Within harmonic transition-state theory on r2SCAN+rVV10//rev-vdW-DF2, the reaction CH* → C* + H* on Rh(111) precovered with 4.0 C per nm² (1.01 nm² cell) (remark: the same calculation in rev-vdW-DF2 missed its lab check on clean surfaces' barriers; the slab's lower magnetic state isn't used) is found to have a base-10 logarithm of the forward reaction rate constant in s⁻¹ at 200 °C of 0.8, a base-10 logarithm of the forward reaction rate constant in s⁻¹ at 300 °C of 3.0, a base-10 logarithm of the forward reaction rate constant in s⁻¹ at 400 °C of 4.6 and a log10 of the site-normalized backward rate constant in s⁻¹ at unit coverages, 300 °C of 7.9.